Simulation summary

compound  symmetry  case  functional  result
CuPtNi<sub>2</sub>Al<sub>2</sub>  Amm2, No. 38  +1.6% [001] uniaxial strain  r²SCAN+rVV10  density of states within about 0.2 eV of the Fermi energy 0.411 states/eV per atom; strain energy 1.370 meV per atom; applied uniaxial stress (σ > 0 for tension) 2.279 GPa
HfZrGe<sub>2</sub>O<sub>8</sub>  C2/m, No. 12  -  r2SCAN  mean distance between the zirconium site and the 6 closest atoms 2.082 angstrom